First-principles data

a-InGaZnO₄, O atom (neighbours Zn at 1.92 Å (which has 4 O), In at 2.08 Å (5 O), In at 2.08 Å (5 O); 3.91 Å from the defect) at an O vacancy (charge 0; the missing O was bonded to 2 In and 2 Zn; nearest metals In at 1.4 Å, Zn at 1.8 Å, In at 2.4 Å, Zn at 2.8 Å and In at 3.8 Å), 1 eV broadening, energy scale calibrated to ZnO's measured peak
functional: r²SCAN with half a core hole
remark: not checked against measurements; a learned potential made the glass
cross section at the 1st of 5 maxima in the O K-edge NEXAFS spectrum: 1.00 Mb
O K-edge XAS peak cross-section (peak 2 of 5): 0.84 Mb
O K-edge absorption cross section at the 3rd of 5 peaks: 0.84 Mb
maximum cross-section of the 4th of 5 peaks in the O K-edge absorption spectrum: 0.84 Mb
maximum cross-section of the 5th of 5 peaks in the O K-edge absorption spectrum: 0.44 Mb